DFT results

formula & symmetry & functional & result \\
\hline
C$_9$H$_{17}$NO$_2$ & P$\bar{1}$, #2 & r²SCAN+rVV10 & 2p orbital population per C atom (occupied states) 2.9; C 2p-band center vs. VBM (occupied states) -4.10 eV; 1s orbital population per H atom (occupied states) 0.7; H 1s-band center vs. VBM (occupied states) -4.61 eV; 2p orbital population per O atom (occupied states) 4.8; O 2p-band center vs. VBM (occupied states) -2.89 eV \\
Ba10CuRu4O20 & I4/m & r²SCAN+U & 2p orbital population per O atom (occupied states) 5.1; O 2p-band center vs. VBM (occupied states) -3.38 eV \\
Mg$_6$CoSn$_2$ & P$\bar{6}$2m, #189 & DFT (r2SCAN) & 3d orbital population per Co atom (occupied states) 8.2; Co 3d-band center vs. E$_F$ (occupied states) -1.42 eV; 5s orbital population per Sn atom (occupied states) 1.8; Sn 5s-band center vs. E$_F$ (occupied states) -7.27 eV; 5p orbital population per Sn atom (occupied states) 3.9; Sn 5p-band center vs. E$_F$ (occupied states) -2.58 eV \\
Sr$_2$Pd$_3$GeSb$_4$ & P$\bar{4}$m2, #115 & DFT (r2SCAN) & 4d orbital population per Pd atom (occupied states) 9.4; Pd 4d-band center vs. E$_F$ (occupied states) -3.33 eV; 4s orbital population per Ge atom (occupied states) 1.7; Ge 4s-band center vs. E$_F$ (occupied states) -8.34 eV; 4p orbital population per Ge atom (occupied states) 2.7; 5s orbital population per Sb atom (occupied states) 1.7 \\
Y$_3$Mg$_4$Pd$_4$ & Immm, #71 & DFT (r2SCAN) & 4d orbital population per Y atom (occupied states) 2.1; Y 4d-band center vs. E$_F$ (occupied states) -2.16 eV; 4d orbital population per Pd atom (occupied states) 9.5; Pd 4d-band center vs. E$_F$ (occupied states) -3.39 eV \\
BaPtSb$_2$ & Cmcm, #63 & r²SCAN+rVV10 & 5p orbital population per Ba atom (occupied states) 6.0; Ba 5p-band center vs. E$_F$ (occupied states) -13.82 eV; 5d orbital population per Pt atom (occupied states) 9.1; Pt 5d-band center vs. E$_F$ (occupied states) -3.69 eV; 5s orbital population per Sb atom (occupied states) 1.7; Sb 5s-band center vs. E$_F$ (occupied states) -9.58 eV \\
Ca5Rh2Ag2 & Cmce & DFT (r2SCAN) & 4d orbital population per Rh atom (occupied states) 9.0; Rh 4d-band center vs. E$_F$ (occupied states) -1.70 eV; 4d orbital population per Ag atom (occupied states) 9.9; Ag 4d-band center vs. E$_F$ (occupied states) -5.05 eV \\
GaBi & Fmmm & r²SCAN+rVV10 & 4s orbital population per Ga atom (occupied states) 1.4; Ga 4s-band center vs. E$_F$ (occupied states) -5.11 eV; 4p orbital population per Ga atom (occupied states) 1.7; 6s orbital population per Bi atom (occupied states) 1.9; Bi 6s-band center vs. E$_F$ (occupied states) -10.73 eV; 6p orbital population per Bi atom (occupied states) 3.0 \\
MgPt5Zn4 & P4/mmm & DFT (r2SCAN) & 5d orbital population per Pt atom (occupied states) 9.3; Pt 5d-band center vs. E$_F$ (occupied states) -3.35 eV; 3d orbital population per Zn atom (occupied states) 10; Zn 3d-band center vs. E$_F$ (occupied states) -7.40 eV \\
Sc2Pd6Pt & Fmmm & DFT (r2SCAN) & 3d orbital population per Sc atom (occupied states) 1.7; Sc 3d-band center vs. E$_F$ (occupied states) -2.75 eV; 4d orbital population per Pd atom (occupied states) 9.3; Pd 4d-band center vs. E$_F$ (occupied states) -2.73 eV; 5d orbital population per Pt atom (occupied states) 9.0; Pt 5d-band center vs. E$_F$ (occupied states) -3.36 eV \\
CaRuIrP$_2$ & P3$_2$21, #154 & DFT (r2SCAN) & 4d orbital population per Ru atom (occupied states) 7.5; Ru 4d-band center vs. E$_F$ (occupied states) -2.68 eV; 5d orbital population per Ir atom (occupied states) 8.1; Ir 5d-band center vs. E$_F$ (occupied states) -3.74 eV; 3p orbital population per P atom (occupied states) 3.7; P 3p-band center vs. E$_F$ (occupied states) -4.70 eV \\
La$_2$Ni$_3$AlSi$_4$ & P$\bar{4}$m2, #115 & DFT (r2SCAN) & 5d orbital population per La atom (occupied states) 2.4; La 5d-band center vs. E$_F$ (occupied states) -2.93 eV; 4f orbital population per La atom (occupied states) 0.2; La 4f-band center vs. E$_F$ (occupied states) -1.96 eV; 3d orbital population per Ni atom (occupied states) 8.9; Ni 3d-band center vs. E$_F$ (occupied states) -2.18 eV \\
WNiRh$_6$ & C2/m, #12 & DFT (r2SCAN) & 5d orbital population per W atom (occupied states) 4.7; W 5d-band center vs. E$_F$ (occupied states) -3.52 eV; 3d orbital population per Ni atom (occupied states) 8.8; Ni 3d-band center vs. E$_F$ (occupied states) -1.71 eV; 4d orbital population per Rh atom (occupied states) 8.2; Rh 4d-band center vs. E$_F$ (occupied states) -3.17 eV \\
Na$_3$PaS$_4$ & Cmmm, #65 & DFT (r2SCAN) & 6d orbital population per Pa atom (occupied states) 2.7; 5f orbital population per Pa atom (occupied states) 1.7; Pa 5f-band center vs. VBM (occupied states) -0.98 eV; 3p orbital population per S atom (occupied states) 4.7; S 3p-band center vs. VBM (occupied states) -1.42 eV \\
NaLa2(CO3)3F & P-6m2 & DFT (r2SCAN) & 5d orbital population per La atom (occupied states) 1.1; La 5d-band center vs. VBM (occupied states) -4.15 eV; 4f orbital population per La atom (occupied states) 0.2; La 4f-band center vs. VBM (occupied states) -2.94 eV; 2p orbital population per C atom (occupied states) 1.4; C 2p-band center vs. VBM (occupied states) -6.47 eV \\
LaRu$_2$B$_2$ & Fddd, #70 & DFT (r2SCAN) & 5d orbital population per La atom (occupied states) 1.9; La 5d-band center vs. E$_F$ (occupied states) -2.70 eV; 4f orbital population per La atom (occupied states) 0.2; La 4f-band center vs. E$_F$ (occupied states) -1.63 eV; 4d orbital population per Ru atom (occupied states) 7.2; Ru 4d-band center vs. E$_F$ (occupied states) -2.52 eV \\
La$_2$Al$_2$Ge$_3$ & C2/m, #12 & DFT (r2SCAN) & 4s orbital population per Ge atom (occupied states) 1.3; Ge 4s-band center vs. E$_F$ (occupied states) -8.82 eV; 4p orbital population per Ge atom (occupied states) 3.0; Ge 4p-band center vs. E$_F$ (occupied states) -2.86 eV \\
Ca$_3$Ag$_3$Al$_8$ & Immm, #71 & DFT (r2SCAN) & 4d orbital population per Ag atom (occupied states) 9.8; Ag 4d-band center vs. E$_F$ (occupied states) -5.54 eV; 3p orbital population per Al atom (occupied states) 2.6; Al 3p-band center vs. E$_F$ (occupied states) -2.81 eV \\
ThZnGe2 & I4/mmm & DFT (r2SCAN) & 6d orbital population per Th atom (occupied states) 2.8; Th 6d-band center vs. E$_F$ (occupied states) -3.00 eV; 5f orbital population per Th atom (occupied states) 0.6; Th 5f-band center vs. E$_F$ (occupied states) -1.56 eV; 3d orbital population per Zn atom (occupied states) 9.9; Zn 3d-band center vs. E$_F$ (occupied states) -7.86 eV \\
RuPt$_2$ & Immm, #71 & DFT (r2SCAN) & 4d orbital population per Ru atom (occupied states) 7.1; Ru 4d-band center vs. E$_F$ (occupied states) -2.95 eV; 5d orbital population per Pt atom (occupied states) 8.9; Pt 5d-band center vs. E$_F$ (occupied states) -3.91 eV \\
Y$_3$Ni$_2$Si$_4$ & C2/m, #12 & DFT (r2SCAN) & 4d orbital population per Y atom (occupied states) 2.2; Y 4d-band center vs. E$_F$ (occupied states) -2.64 eV; 3d orbital population per Ni atom (occupied states) 8.9; Ni 3d-band center vs. E$_F$ (occupied states) -2.20 eV; 3p orbital population per Si atom (occupied states) 3.0; Si 3p-band center vs. E$_F$ (occupied states) -3.11 eV \\
Ca2Rh3IrSb4 & P-4m2 & DFT (r2SCAN) & 4d orbital population per Rh atom (occupied states) 8.6; Rh 4d-band center vs. E$_F$ (occupied states) -2.79 eV; 5d orbital population per Ir atom (occupied states) 8.3; Ir 5d-band center vs. E$_F$ (occupied states) -2.97 eV; 5s orbital population per Sb atom (occupied states) 1.6; Sb 5s-band center vs. E$_F$ (occupied states) -10.34 eV \\
Sn2GeSi & I-42d & DFT (r2SCAN) & 5s orbital population per Sn atom (occupied states) 1.3; Sn 5s-band center vs. VBM (occupied states) -8.07 eV; 5p orbital population per Sn atom (occupied states) 2.5; Sn 5p-band center vs. VBM (occupied states) -3.54 eV; 4s orbital population per Ge atom (occupied states) 1.4; Ge 4s-band center vs. VBM (occupied states) -9.00 eV \\
Ba$_6$Ga$_2$O & P2$_1$/c, #14 & DFT (r2SCAN) & 2p orbital population per O atom (occupied states) 5.3; O 2p-band center vs. E$_F$ (occupied states) -3.87 eV \\
BaZnIn & P6$_3$/mmc, #194 & DFT (r2SCAN) & 5p orbital population per In atom (occupied states) 3.2; In 5p-band center vs. E$_F$ (occupied states) -1.45 eV \\
CsAgNpBr5 & C2/c & r²SCAN+U & 5p orbital population per Cs atom (occupied states) 6.0; Cs 5p-band center vs. VBM (occupied states) -7.74 eV; 4d orbital population per Ag atom (occupied states) 9.9; Ag 4d-band center vs. VBM (occupied states) -2.42 eV; 6d orbital population per Np atom (occupied states) 1.7; 5f orbital population per Np atom (occupied states) 4.2 \\
KAg2InCl6 & R3 & r²SCAN+rVV10 & 3p orbital population per K atom (occupied states) 6.0; K 3p-band center vs. VBM (occupied states) -12.47 eV; 4d orbital population per Ag atom (occupied states) 9.9; Ag 4d-band center vs. VBM (occupied states) -1.88 eV; 5s orbital population per In atom (occupied states) 0.8; In 5s-band center vs. VBM (occupied states) -7.32 eV \\
ScZr$_2$Ru$_4$Al & R$\bar{3}$m, #166 & DFT (r2SCAN) & 3d orbital population per Sc atom (occupied states) 1.8; Sc 3d-band center vs. E$_F$ (occupied states) -2.04 eV; 4d orbital population per Zr atom (occupied states) 2.9; Zr 4d-band center vs. E$_F$ (occupied states) -2.54 eV; 4d orbital population per Ru atom (occupied states) 7.5; Ru 4d-band center vs. E$_F$ (occupied states) -2.08 eV \\
NiInIO$_6$ & P4$_2$nm, #102 & DFT (r2SCAN) & 5p orbital population per I atom (occupied states) 1.5; I 5p-band center vs. VBM (occupied states) -7.06 eV; 2p orbital population per O atom (occupied states) 4.9; O 2p-band center vs. VBM (occupied states) -3.25 eV \\
C15H12AuNO2 & P-1 & r²SCAN+rVV10 & 2p orbital population per C atom (occupied states) 2.8; C 2p-band center vs. VBM (occupied states) -4.65 eV; 2p orbital population per O atom (occupied states) 4.4; O 2p-band center vs. VBM (occupied states) -3.84 eV \\
YSc$_6$Mg & P$\bar{6}$m2, #187 & DFT (r2SCAN) & 4d orbital population per Y atom (occupied states) 2.4; Y 4d-band center vs. E$_F$ (occupied states) -1.05 eV; 3d orbital population per Sc atom (occupied states) 1.9; Sc 3d-band center vs. E$_F$ (occupied states) -0.84 eV \\
PaO$_2$F & P3m1, #156 & DFT (r2SCAN) & 2p orbital population per F atom (occupied states) 5.4; F 2p-band center vs. VBM (occupied states) -4.61 eV \\